Computed values

Crystal & Space group & System & Method & Remark & Result \\
\hline
SiO2 on the polar faces of GaN & - & N vacancy (charge -1; 3.9 Å into the GaN from the interface at the Ga face (0001) of GaN; nearest its centre are Ga at 1.8 Å, Ga at 1.8 Å and Ga at 1.9 Å) in a stack & PBEsol on HSE06 geometries & atoms' shifts narrowly missed their lab check; one small model of the interface & defect-induced ΔEB(Ga 2p) (initial state, one atom 1.8 Å from the defect center, lower of 2 distinct values there) -0.22 eV; defect-induced chemical shift of the gallium 2p binding energy (initial state, one atom, higher-valued of 2 environments at 1.8 Å from the defect centre) -0.11 eV; defect-induced ΔEB(Ga 2p) (initial state, one atom 1.9 Å from the defect center, lower of 2 distinct values there) -0.35 eV; defect-induced chemical shift of the gallium 2p binding energy (initial state, one atom, higher-valued of 2 environments at 1.9 Å from the defect centre) -0.29 eV; change in initial-state N 1s binding energy caused by the defect at one atom 2.9 Å from its centre -0.28 eV; change in initial-state N 1s binding energy caused by the defect at one atom 3.0 Å from its centre -0.18 eV \\
amorphous InGaO_x (In/Ga = 1/5) & - & O atom (bonded to 3 Ga at 1.88 to 1.91 Å) (the higher in coupling of 2 such), defect-free quenched configuration #5 & LAK on r2SCAN geometries & such values missed their lab check; a learned potential made the glass & ¹⁷O C_Q 6.21 MHz \\
α-cristobalite SiO2(101) with 4.9 single silanols per nm² & - & band of the C-H stretch of CH3 bonded to N (2 modes per cell) at the reacting site after the step O-HfCl3* + Me2NNH2 → O-HfCl2(NHNMe2)* + HCl (earlier: HfCl4 binds at O-H and loses Cl as HCl), 1.6 nm² cell & r2SCAN+rVV10 & such values missed their lab check in r2SCAN+rVV10; the product may have lower forms & min. harmonic freq. in the band 3094 cm⁻¹; highest harmonic frequency in the band 3101 cm⁻¹ \\
non-defective Hf–O bond near the amorphous HfO₂/1L-MoS₂ interface & - & 2.1 Å into the amorphous HfO2 from interface 1, total charge 0, reaction: Hf-O + HF → Hf-F + H-O & r2SCAN+rVV10 & one path at one site in one model; the start was held apart, and is no minimum; a doubtful saddle; no saddle lies above both ends; only H's modes are counted; not checked against measurements & zero-point energy contribution to the forward reaction barrier for hydrogen (¹H) 0.000 eV; ZPE(TS) − ZPE(initial state), D isotope 0.000 eV; zero-point contribution to the barrier of the back reaction with hydrogen -0.073 eV; ΔE_ZPE,rev (D) -0.052 eV; ZPE(final state) − ZPE(initial state), H isotope 0.073 eV; change in reaction energy due to zero-point energy, deuterated 0.052 eV \\
V_Ga near the Al₂O₃/In₀.₅Ga₀.₅As(001) interface with As termination & - & interface 1 (Al₂O₃ on the upper As-terminated (001) face of In₀.₅Ga₀.₅As), 5.4 Å into In₀.₅Ga₀.₅As, bonded to 4 As & TASK & one site in one model; the defect moves or rebonds away from this site; the same calculation in HSE06 missed its lab check & defect effective U parameter centered on charge state +2 -0.45 eV \\
an N vacancy near the interface of Si3N4 on the polar faces of GaN & - & 3.7 Å into the amorphous Si3N4 from interface 2, the N face, (000-1), of GaN against Si3N4, at a site bonded to 3 Si & DFT-r2SCAN & one site in one model; shallow levels aren't counted; includes a wider rearrangement of the stack; the carrier is trapped on other atoms nearby & stable charge state at the VBM of GaN 3 e; equilibrium charge state with EF at the conduction band edge of GaN -1 e \\
a shorted capacitor of polar (Pca21) ZrO2 (111) between Ru(0001) electrodes & - & 6 cation planes thick, hcp Ru strained to fit the film, abrupt single-domain model, polarization counted from cubic fluorite, with 1 O removed for each outermost cation at its top interface, polarized toward the top interface & RPBE on r2SCAN+rVV10 geometries & not checked against measurements; includes any change in the interface's reconstruction & uncorrected ΔE_red (stoichiometric → reduced interface, vs. O₂ at 0 K) 3.48 eV per O removed \\
magnesium aluminate spinel & Fd3̄m & Sc substituting for Al (ScAl) & DD-RSH-CAM & less sure for a partly filled d or f shell; the host's gap may be too wide & E(0/-1) - E_VBM 8.86 eV; E_CBM - E(0/-1) 0.38 eV \\
gaseous ZrCl3(hfac) & - & name: trichloro(hexafluoroacetylacetonato)zirconium & G0W0@ωB97X-D3(BJ)//ωB97X-D3(BJ) & not checked against measurements & BE of occupied level 7 (levels counted from the highest, degeneracies grouped) 13.0 eV; BE of occupied level 8 (levels counted from the highest, degeneracies grouped) 13.0 eV; BE of occupied level 9 (levels counted from the highest, degeneracies grouped) 13.4 eV; BE of occupied level 10 (levels counted from the highest, degeneracies grouped) 13.6 eV; BE of occupied level 11 (levels counted from the highest, degeneracies grouped) 15.5 eV; BE of occupied level 12 (levels counted from the highest, degeneracies grouped) 15.8 eV \\
ferroelectric lithium niobate & R3c & Ir substituting for Li (IrLi) & r2SCAN with HSE06 band edges & a charge may not be stable & zero-phonon line (ZPL) for electron capture at q = +3 2.80 eV; dFC (electron capture, initial charge state +3) 0.76 eV; mean phonon energy of the q → q − 1 electron-capture transition with q = +3 70 meV; Huang–Rhys factor (lower bound) for electron capture in the +3 charge state 10.9; classical CC-diagram barrier to nonradiative electron trapping by a defect of charge +3 1.36 eV; emission bandwidth at room temperature for electron capture by a center of charge +3 0.58 eV \\
protonolysis channel of the gas-phase RhF₆ + CH₃C(O)OH reaction leading to Rh(CH₃C(O)O)F₅ + HF & - & - & r2SCAN-D4//ωB97X-D3(BJ) & the same calculation in ωB97M-V missed its lab check on activation energies & Δ‡H at 298 K (quartet path, vs. separated reactants) 58.9 kJ/mol \\
a free-standing (101) film of 4 cation layers cut from polar orthorhombic (Pca21) HfO2 & - & polar axis c, 1×2 cell, with 1 × (O²⁻ added on the positive face and O²⁻ taken off on the negative face) per 73 Å² cell & one-shot HSE06 on r2SCAN+rVV10 orbitals and geometries & not checked against measurements; the bare film is only metastable; it may have no barrier to the lower form; only metastable & reaction energy per pair of charges placed on the surfaces, relative to the clean slab (negative if favourable) -0.615 eV; ionisation potential shift relative to the clean slab (measured from the bulk valence band maximum, averaged over the two faces) 0.54 eV \\
adsorbed MoO₂I₂ on Mo(321) with preadsorbed I at 5.4 atoms/nm² & - & supercell area of 1.11 nm² & rev-vdW-DF2 & the layer rearranges into a higher form than its reference, and a lower one may exist & shortest bond between an Mo atom of the adsorbate and an Mo atom of the surface 2.56 Å; smallest bond length between I of the adsorbate and Mo of the surface 2.79 Å; smallest bond length between O of the adsorbate and Mo of the surface 2.04 Å; longest Mo-I bond length in the adsorbate 2.79 Å; longest Mo-O bond length in the adsorbate 2.14 Å \\
wurtzite AlN & P63mc & C on N's site next to Li on Al's site, charge 0, spin 1/2, about Cs symmetry, nucleus: C with 1 N at 1.55 Å and 4 Al at 1.90 to 2.27 Å, part of the defect and with the most spin & r2SCAN on HSE06 geometries & this charge is never the stable one; in a test radical the isotropic part was over 25% off the all-electron value & A_iso(¹³C) 104 MHz; dipolar ¹³C hyperfine coupling constant T (A∥ = a_iso + 2T) 57.0 MHz \\
amorphous In-Ga-Zn-O (In:Ga:Zn = 1:3:2) & - & Ga atom (bonded to 5 O; 2.51 Å from the defect) at interstitial H (charge +1; as a hydroxyl; nearest metals Ga at 2.5 Å, Ga at 2.5 Å, Ga at 3.3 Å, Zn at 3.4 Å and Ga at 3.5 Å) & LAK on r2SCAN geometries & such values missed their lab check; a learned potential made the glass; the sign means little, as η is near 1 & C_Q(⁷¹Ga) 7.6 MHz \\
anatase TiO2 & I41/amd & Zn on Ti's site, charge -1, spin 1/2, about C2v symmetry, nucleus: Zn with 6 O at 2.01 to 2.21 Å, part of the defect, 2.21 Å from the atom with the most spin & DFT-HSE06 & this charge is never the stable one & ⁶⁷Zn quadrupolar coupling constant CQ 12.5 MHz; asymmetry of the EFG tensor 0.42; integrated spin magnetization in the atom's Voronoi volume 0.000 electrons; atomic s spin population ρs (PAW sphere) -0.002 electrons; p-orbital spin population in the atom's PAW sphere -0.002 electrons; d-orbital spin population in the atom's PAW sphere 0.004 electrons \\
H-terminated Si(001)-(2×1) with one subsurface P atom directly below the reaction site & - & reaction GeH4(g) + H* → GeH3* + H2(g) (exchange with a surface group; the molecule's Ge atom gives one of its own H atoms to the leaving group, and takes the surface's) at a surface Si atom, 2.36 nm² supercell & transition-state theory on RPBE//r2SCAN+rVV10 & not checked against measurements & log10 of the reaction rate per free site in s⁻¹ from the gas at 1 Torr and 400 °C -11.3; log10 of the reaction rate per free site in s⁻¹ from the gas at 1 Torr and 600 °C -7.5; log10 of the reaction rate per free site in s⁻¹ from the gas at 1 Torr and 800 °C -5.0; log10 of the reaction rate per free site in s⁻¹ from the gas at 1 Torr and 1000 °C -3.3 \\
bare Rh(111) & - & ordered monolayer of the carboxylic acid C9H18O2 (R-COOH → RCOO* + ½ H2, R = octyl), 4.6 molecules per nm², 2 per cell & r2SCAN+rVV10 on rev-vdW-DF2 geometries & this kind of calculation missed its lab check; such changes were mostly too negative & change in work function after coating (Δφ) -1.58 eV \\
Co diffusion along the Σ11 (113)[1-10] symmetric tilt grain boundary in fcc Ir & - & - & DFT-PBEsol & the same calculation in r2SCAN missed its lab check & energy of Co in the substitutional position above its ground-state configuration there 0.00 eV; energy of the Co_Ir–V_Ir pair relative to the most stable Co state there 1.67 eV \\
cubic ruthenium monosilicide (RuSi) & Pm3̄m & under [210] uniaxial tensile stress & DFT-r2SCAN & past the first instability in r2SCAN & Cauchy stress at 7.5% tensile strain 20.3 GPa; Cauchy stress at 10% tensile strain 24.6 GPa; Cauchy stress at 12.5% tensile strain 27.2 GPa; Cauchy stress at 15% tensile strain 28.5 GPa; Cauchy stress at 17.5% tensile strain 29.2 GPa; Cauchy stress at 20% tensile strain 29.5 GPa \\
the aqueous equilibrium [TeO(OH)2(H2O)2] + H2O2 ⇌ [Te(HO2)(OH)3(H2O)] + H2O & - & ligand, in any protonation state: peroxide & r2SCAN-D4/SMD//B3LYP-D4 with 12 explicit outer waters & not checked against measurements, and ωB97M-V/SMD's mean absolute error on binding constants is 2.5 log units & base-10 logarithm of the equilibrium constant at 25 °C 0.5 \\
bare Pd(111) & - & N atom (in H3N2; bonded to 2 H and N, and to Pd of the surface) of the adsorbed product of the step N2H4 → NHNH2* + H* (N2H4 dissociates at a bond to H), coverage 0.95 per nm² & r2SCAN+rVV10 & the product may have lower forms & N-H bond distance 1.02 Å; interatomic distance between bonded N atoms 1.41 Å; bond length between adsorbate N and surface Pd 2.12 Å; height above the topmost non-hydrogen atom of the adsorbate-free surface 2.1 Å \\
gaseous SiEt(NMe2)2 & - & name: bis(dimethylamido)(ethyl)silicon & CCSD(T)//ωB97X-D3(BJ) & not checked against measurements & IE_v 6.24 eV; first adiabatic ionization energy 5.07 eV; vertical electron affinity (VEA) 0.22 eV; adiabatic electron affinity (AEA) 1.03 eV; vertical detachment energy (VDE) of the anion 1.62 eV \\
wurtzite GaN & P63mc & interstitial Ag, charge +1, atom: Ag with 5 N at 2.06 to 2.55 Å and 5 Ga at 2.29 to 2.57 Å, part of the defect & HSE06 ΔSCF on r2SCAN geometries & such values missed their lab check, which had only other elements & ΔEB(Ag 3d) relative to Ag_Ga (q = -2) 3.51 eV \\